Calculated properties

| crystal | symmetry | system | method | remark | result |
|---|---|---|---|---|---|
| Mn2TiS4 | Cm | +0.8% biaxial strain in the (001) plane | r2SCAN meta-GGA | - | net magnetic moment 1.4 μB/atom |
| tetragonal CsLiZnTe2 | I-4m2, #119 | - | WC | - | hole mass (harmonic mean over directions) 0.415 m_e; shear modulus (Hill average) 14.95 GPa; Young's modulus (Hill average) 36.87 GPa; elastic constant C11 51.40 GPa; elastic constant C12 8.90 GPa |
| HfS2 | P-3m1 | on the lattice of PtS2 | BEEF-vdW | doubtful: it relaxed to a cell whose proportions differ from the given one's by over 8% | bulk modulus 42 GPa |
| delafossite AgAlO2 | R-3m | - | DFT-LDA | - | mean electron effective mass 0.51 m_e |
| rhombohedral CrWF6 | R-3, #148 | - | PET-OMat-S (machine-learned potential) | without LO-TO splitting | highest zone-center phonon frequency 572 cm-1 |
| D019 WIr3 | P63/mmc | -0.8% biaxial strain in the (11-20) plane | mBEEF | - | density of states within about 0.2 eV of the Fermi level 0.507 states/eV per atom |
| trigonal TaWSSe3 | P-3m1, #164 | - | r²SCAN+D3(BJ)-ATM+SOC | - | formation energy -0.8 eV/atom |
| tetragonal Ta3Ir4Ag | P4/mmm, #123 | - | SOGGA | - | density of states within about 0.2 eV of the Fermi level 0.875 states/eV per atom |
| tetragonal LiSr2AuO4 | P4/mmm, #123 | -1% (001) biaxial strain | HSE06 hybrid DFT | - | volume 14 Å³/atom |
| W2O5 | C2/c | -2% biaxial strain in the (001) plane | GGA-PBEsol | - | volume 12 Å³/atom |
| ordered W0.5Mo0.5O3 | - | sheet, -0.8% equibiaxial in-plane strain | DFT-LDA | - | mean electron effective mass 0.51 m_e |
| monoclinic KAlTe2 | C2/c, #15 | - | DD-r²SCANH | - | theoretical band gap 3.6 eV |
| C30H16N9 | P-1 | at 1 GPa | r²SCAN+D3(BJ) | - | longest distance from N to its first shell of neighbours 1.472 Å; change in volume -6.946 % |
| cubic MoMnFeGa | F-43m, #216 | - | vdW-DF-C09 | - | elastic constant C44 136.6 GPa; Poisson's ratio (Hill average) 0.304; longitudinal speed of sound in a polycrystal 6.695 km/s; transverse speed of sound in a polycrystal 3.554 km/s; elastic Debye temperature 512.2 K |
| orthorhombic KCaTa2O6 | Cmmm, #65 | - | SevenNet-0 (machine-learned potential) | - | volume 13 Å³/atom |
| orthorhombic MoRu2Al6 | Fmmm, #69 | - | optB88-vdW | doubtful: it includes the strain energy of another functional's geometry | formation energy -0.4 eV/atom |